Simulation summary

Calculations on the reaction MoCl5 → MoCl4* + Cl* at a full inhibitor layer of butanoic acid (bound by nPrCOOH → C4H7O* + O* + ½ H2; 3.9 per nm²) on bare (110) face of molybdenum (1.54 nm² supercell) with r²SCAN+rVV10 (remark: not checked against measurements; the inhibitors move aside, over an unknown barrier; the top may be a constrained point on the way into the layer) yield an apparent barrier (transition state vs. separated reactants) of -1.31 eV.
Calculations on the reaction [C2H3O2]* + AlMe2(OiPr) → Me* + [C2H3O2]AlMe(OiPr) (AlMe2(OiPr) = isopropoxodimethylaluminium) at a full inhibitor layer of acetic acid (bound by AcOH + OH* → C2H3O2* + H2O; 3.4 per nm²) on amorphous SiO2 with 4.1 OH/nm² (1.45 nm² supercell) with optB88-vdW//r²SCAN+rVV10 (remark: not checked against measurements; an unconfirmed saddle; one patch of a glass that a learned potential made; the slab has a lower form) yield an apparent barrier (transition state vs. separated reactants) of 0.10 eV and an activation energy Ea referenced to the adsorbed state of 1.64 eV.
With HSE06-D3(BJ)//r²SCAN+rVV10, we obtain for the reaction MoCl5 → MoCl4* + Cl* at a full inhibitor layer of butanethiol (bound by BuSH → C4H9S* + H*; 0.8 per nm²) on adsorbate-free amorphous HfO2 (1.19 nm² supercell) (remark: not checked against measurements; from a constrained structure, not a true saddle; its electronic state is in doubt; one patch of a glass that a learned potential made) an apparent barrier (transition state vs. separated reactants) of -2.67 eV and an activation energy Ea referenced to the adsorbed state of 0.27 eV.
With rev-vdW-DF2//r²SCAN+rVV10, we obtain for the reaction Ru(cymene)(chd) → Ru(cymene)* + chd* (Ru(cymene)(chd) = (1,3-cyclohexadiene)(p-cymene)ruthenium) at a full inhibitor layer of aniline (bound by aniline → C6H6N* + ½ H2; 1.9 per nm²) on bare (0001) face of ruthenium (1.57 nm² supercell) (remark: not checked against measurements; a spectator ligand has slipped on or left its metal; from a constrained structure, not a true saddle; its electronic state is in doubt) an apparent barrier (transition state vs. separated reactants) of 1.36 eV, an activation energy Ea referenced to the adsorbed state of 2.36 eV and a ΔE‡ shift of the TS level by the inhibitor (inhibited − uninhibited, best site on each) of 3.57 eV.
Calculations on the reaction Mo(CO)6 → Mo(CO)5* + CO at a full inhibitor layer of hexafluoroacetylacetone (enol) (bound by Hhfac + NH2* → C5HO2F6* + NH3; 1.7 per nm²), less one molecule per cell, on amorphous Si3N4, surface groups: 4.3 NH2/nm² + 4.3 NH/nm² (1.16 nm² supercell) with rev-vdW-DF2//r²SCAN+rVV10 (remark: not checked against measurements; its edge-sharing tetrahedra may be unusually reactive; one patch of a glass that a learned potential made; the slab has a lower form) yield an apparent barrier (transition state vs. separated reactants) of 1.08 eV, an activation energy Ea referenced to the adsorbed state of 1.64 eV, a ΔE‡ shift of the TS level by the inhibitor (inhibited − uninhibited, best site on each) of 0.41 eV, a ΔEr for forming the adsorbed products from the non-interacting reactants of 0.40 eV and a reaction energy from the separated reactants to the separated products of 0.54 eV.
Calculations on the reaction Mo(CO)6 → Mo(CO)5* + CO at a full inhibitor layer of methanethiol (bound by MeSH + OH* → CH3S* + H2O; 4.5 per nm²), less one molecule per cell, on amorphous Al2O3 with 7.2 OH per nm² (1.11 nm² cell) with r²SCAN+rVV10 (remark: not checked against measurements; from a constrained structure, not a true saddle; one patch of a glass that a learned potential made; the slab has a lower form) yield an apparent barrier (transition state vs. separated reactants) of 1.67 eV and an activation energy Ea referenced to the adsorbed state of 2.38 eV.
Calculations on the reaction Hf(OtBu)4 → C16H35HfO4* + H* (by C-H scission; Hf(OtBu)4 = tetrakis(tert-butoxo)hafnium) at a full inhibitor layer of 3-hexyne (bound by hexyne → C6H9* + ½ H2; 2.7 per nm²) on bare Cu(111) (1.48 nm² cell) with rev-vdW-DF2//r²SCAN+rVV10 (remark: not checked against measurements; the inhibitors move aside, over an unknown barrier) yield an apparent barrier (transition state vs. separated reactants) of 1.78 eV, an activation energy Ea referenced to the adsorbed state of 2.68 eV, a ΔE‡ shift of the TS level by the inhibitor (inhibited − uninhibited, best site on each) of 1.32 eV and a ΔEr for forming the adsorbed products from the non-interacting reactants of 0.89 eV.
Calculations on the reaction O-H* + MoCp2H2 → O-MoH(C5H5)2* + H2 (MoCp2H2 = bis(cyclopentadienyl)dihydridomolybdenum) on hydroxylated monoclinic ZrO2(-111), with 4.5 bridging OH per nm² (1.33 nm² cell) with optB88-vdW//r²SCAN+rVV10 (remark: r2SCAN+rVV10 missed its lab check on barriers) yield an apparent barrier (transition state vs. separated reactants) of 0.74 eV.
With optB88-vdW//r²SCAN+rVV10, we obtain for the reaction AlMe2(OiPr) → AlC4H10O* + CH3* (AlMe2(OiPr) = isopropoxodimethylaluminium) at a full inhibitor layer of (dimethylamino)trimethylsilane (bound by SiMe3(NMe2) → SiC5H14N* + ½ H2; 2.0 per nm²), less one molecule per cell, on bare W(110) (1.48 nm² cell) (remark: not checked against measurements; from a constrained structure, not a true saddle) an apparent barrier (transition state vs. separated reactants) of -2.48 eV and a ΔE‡ shift of the TS level by the inhibitor (inhibited − uninhibited, best site on each) of 0.06 eV.
Calculations on the reaction O-H* + Ru(tmm)(CO)3 → O-Ru(CO)3(tmm·H)* (Ru(tmm)(CO)3 = tricarbonyl(trimethylenemethane)ruthenium) at a full inhibitor layer of acetic acid (bound by AcOH + OH* → C2H3O2* + H2O; 3.4 per nm²), less one molecule per cell, on amorphous WO3 with 4.1 OH/nm² (model of the native oxide on W) (1.46 nm² supercell) with r²SCAN+rVV10 (remark: not checked against measurements; from a constrained structure, not a true saddle; one patch of a glass that a learned potential made) yield an apparent barrier (transition state vs. separated reactants) of 0.21 eV, an activation energy Ea referenced to the adsorbed state of 1.00 eV and a ΔE‡ shift of the TS level by the inhibitor (inhibited − uninhibited, best site on each) of -0.01 eV.
With rev-vdW-DF2//r²SCAN+rVV10, we obtain for the reaction Hf(NMe2)4 → C8H23HfN4* + H* (by C-H scission; Hf(NMe2)4 = tetrakis(dimethylamido)hafnium) at a full inhibitor layer of bis(dimethylamino)dimethylsilane (bound by SiMe2(NMe2)2 → SiC4H12N* + C2H6N*; 1.3 per nm²) on bare C54-phase TiSi2(001) (1.57 nm² supercell) (remark: not checked against measurements; the slab has a lower form) an apparent barrier (transition state vs. separated reactants) of 0.97 eV, an activation energy Ea referenced to the adsorbed state of 1.58 eV and a ΔE‡ shift of the TS level by the inhibitor (inhibited − uninhibited, best site on each) of 3.23 eV.
Calculations on the reaction Si-H + CH3OH → Si-OCH3 + H2 of one molecule with one Si-H bond in a-SiCN:H (39 at.% H, Si36N22C28H54) (mean value for 3 representative bonds) with r²SCAN+rVV10 (remark: barely checked against measurements; the glass is a bond-switching model; probably about 0.2 eV too low, to judge by coupled cluster on molecules) yield a ΔE‡ (relative to the separated gas molecule and glass) of 1.36 eV and an activation barrier ΔE‡ referenced to the molecule's most stable precursor state at the bond of 1.95 eV.